{"compound": "tantalum arsenide (TaAs)", "space_group": "I4_1md", "system": "free-standing (100) nanofilm (thickness 0.69 nm), 4 atomic layers, 300 K, current along [001]", "method": "PBEsol on rescaled r2SCAN geometries", "remark": "not checked against measurements; very sensitive to the Fermi level", "ballistic conductance per width (Fermi level shifted by -0.2 eV) [G₀/nm]": 2.09, "ballistic conductance per width (Fermi level shifted by -0.1 eV) [G₀/nm]": 1.52, "ballistic conductance per width (Fermi level shifted by +0.1 eV) [G₀/nm]": 1.95, "ballistic conductance per width (Fermi level shifted by +0.2 eV) [G₀/nm]": 2.99}
{"compound": "Ag", "space_group": "Fm-3m", "system": "free-standing (111) nanofilm (thickness 1.9 nm), 8 atomic layers, 300 K, current along [1-21]", "method": "RPBE on rescaled r2SCAN geometries", "remark": "not checked against measurements", "ballistic conductance per width (Fermi level shifted by -0.2 eV) [G₀/nm]": 19.9, "ballistic conductance per width (Fermi level shifted by -0.1 eV) [G₀/nm]": 20.2, "ballistic conductance per width (Fermi level shifted by +0.1 eV) [G₀/nm]": 20.6, "ballistic conductance per width (Fermi level shifted by +0.2 eV) [G₀/nm]": 20.7}
{"compound": "Cu", "space_group": "Fm-3m", "system": "free-standing (111) nanofilm (thickness 0.21 nm), 1 atomic layer, 300 K, current along [10-1]", "method": "PBEsol on rescaled r2SCAN geometries", "remark": "not checked against measurements", "ballistic conductance per width (Fermi level shifted by -0.2 eV) [G₀/nm]": 3.52, "ballistic conductance per width (Fermi level shifted by -0.1 eV) [G₀/nm]": 3.56, "ballistic conductance per width (Fermi level shifted by +0.1 eV) [G₀/nm]": 3.64, "ballistic conductance per width (Fermi level shifted by +0.2 eV) [G₀/nm]": 3.69}
{"compound": "intermetallic Al3Sc", "space_group": "Pm-3m", "system": "free-standing (110) nanofilm (thickness 0.72 nm), 5 atomic layers, both faces Al-terminated, with 4.2 N atoms/nm² adsorbed in an ordered layer on the top face, 300 K, current along [1-10]", "method": "RPBE on rescaled r2SCAN geometries", "remark": "not checked against measurements", "ballistic conductance per width [G₀/nm]": 3.89, "ballistic conductance per cross-sectional area [×10¹⁵ S/m²]": 0.412, "ratio to the bulk's ballistic conductance per area": 0.733, "ratio to the bulk's conductivity (at the same constant relaxation time)": 0.350, "ratio to the clean film's ballistic conductance (along the same crystal direction)": 0.627}